Computed values

According to ωB97X-D3(BJ), gaseous Nb(NtBu)(OH)⁻ (quartet, anion of: (tert-butylimido)(hydroxo)niobium) (remark: a ground state's spin is unsure) has a Nb-N distance of 1.820 Å, a Nb-O distance of 2.008 Å and a N-Nb-O angle of 148 degrees. At the ωB97X-D3(BJ) level, gaseous Nb(NEt2)3⁻ (quartet, anion of: tris(diethylamido)niobium) shows a Nb-N distance (center to ligand) of 2.106 Å and a N-Nb-N angle of 120 degrees. At the PBE0-D3(BJ) level, gaseous Nb(NtBu)(OiPr)3 shows a Nb-N distance (centre to ligand) of 1.758 Å, a Nb-O distance (centre to ligand) of 1.897 Å, an intrinsic atomic orbital charge on the central Nb of 1.56 e and a Bader charge on the central Nb of 2.61 e. At the B3LYP-D4/C-PCM level, the first transition state in the aqueous cleavage of the Nb-N bond of NbO(OH)2-NHNbO(OH)2 (a cluster model of the oxidised surface of a nitride of Nb) by F⁻ (3 further explicit waters, etchant at 1 mol/L, a path on which the metal first binds the new group; at this point: Nb-F forms) shows a Nb-N distance (bond to the leaving group) of 2.218 Å, a magnitude of the imaginary frequency of 89 cm-1, a Nb-F distance (forming bond) of 3.032 Å and an angle between the forming bond and the bond to the leaving group of 89 degrees. At the ωB97X-D3(BJ) level, the vapor-phase conversion of NbF₅ to Nb((CH₃)₃CNH)F₄ by protonolysis with (CH₃)₃CNH₂ (byproduct HF) shows a Nb-N distance (new bond in the first product) of 1.92 Å, a Nb-N Mayer bond order (new bond in the first product) of 1.18, a Hirshfeld charge on the Nb in the first product of 1.05 e, a H-F distance (new bond in the second product) of 0.93 Å and a H-F Mayer bond order (new bond in the second product) of 0.97. At the B3LYP-D4/C-PCM level, the second intermediate in the aqueous cleavage of the Nb-N bond of NbO(OH)2-NHNbO(OH)2 (a cluster model of the oxidised surface of a nitride of Nb) by H2O2 (keeping its O-O bond) (3 further explicit waters, etchant at 1 mol/L, a path on which the metal first binds the new group; at this point: with the bond whole and a new group other than water on the metal) shows a Nb-N distance (bond to the leaving group) of 2.228 Å.